When a C atom (bonded to 3 H and N, and to Hf of the surface) of intact adsorbed HfCp(NMe2)3 on clean monoclinic HfO₂(1̄11) surface (θ = 0.76 nm⁻²) is calculated with HSE06 ΔSCF on r2SCAN+rVV10 geometries (remark: its lab check passed, but had no case like this), the C 1s XPS binding energy referred to the vacuum level of the surface before adsorption and calibrated to a single measured peak is 291.01 eV.
We ran RPBE ΔSCF on r2SCAN+rVV10 geometries on a C atom (in C6H18HfN3; bonded to 3 H and N; one of 6 alike) of reacted Hf(NMe2)4 (split into C6H18HfN3 (on Mo and O) and C2H6N (on Mo)) on Mo(110)-(2×1) with 0.5 ML of O in threefold hollow sites (θ = 0.89 nm⁻²) (remark: its lab check passed, but had no case like this; other products may be lower) and found that its C 1s core-level binding energy (CLBE, Fermi-level reference, aligned to one measured peak) is 285.27 eV.
When a C atom (in C4F5; bonded to F and C, and to O of the surface) of reacted hexafluorobutadiene (split into F (on Ru) and C4F5 (on O and Ru)) on (0001) face of ruthenium with 25% of its hcp hollows filled by oxygen in a 2×2 superstructure (θ = 0.99 nm⁻²) is calculated with PBEsol ΔSCF on r2SCAN+rVV10 geometries (remark: its lab check passed, but had no case like this; other products may be lower), the C 1s core-level binding energy (CLBE, Fermi-level reference, aligned to one measured peak) is 287.65 eV.
We ran HSE06 ΔSCF on r2SCAN+rVV10 geometries on a C atom (bonded to 3 H and C; one of 2 alike) of gaseous propane (C3H8) (free gas-phase molecule) and found that its C 1s ionization potential (IP, relative to vacuum, aligned to one experimental line) is 290.54 eV and its C 1s XPS peak shift in binding energy, referenced to C with 4 bonded H neighbours in CH₄ vapour is -0.30 eV.